Computed values

* YZn$_3$GaBi$_4$ (space group #1): r2SCAN+rVV10 mass density 8.51 g/cm³, decomposition energy (negative if stable) 58 meV per atom, E$_{coh}$ 2.74 eV per atom, total DOS at the Fermi energy 0.17 per eV per atom
* VMn$_4$H$_5$ (space group #87): r²SCAN ΔH$_f$ -0.08 eV per atom
* K2BaGd2O5 (space group R3m): r²SCAN (remark: with a gain too small to trust) turn angle per unit length of the magnetic spiral 336 ° per nm, pitch length of the magnetic spiral 11 angstrom, angle away from parallel or antiparallel alignment for the spiral's nearest rotating spins 60 degrees
* Cd$_3$IrO$_6$ (space group #163): HSE calculated energy band gap 1.55 eV